{"formula": "Ag2HfCl6", "sg": "P-31m", "case": "sheet, 3 layers", "xc": "rVV10", "ionization energy [eV]": 6.96}
{"formula": "BiYO4", "sg": "P2/c, monoclinic", "case": "(001) facet, 10.9 Å film", "xc": "DFT-LDA", "ionization energy [eV]": 7.55}
{"formula": "TiCu2Te3", "sg": "P21/m, monoclinic", "case": "sheet, 1 layer", "xc": "HSE12s", "ionization energy [eV]": 4.74}
{"formula": "InGaAlAs3", "sg": "P3m1", "case": "(11-20) surface, 10.3 Å film", "xc": "SCAN", "ionization energy [eV]": 5.23}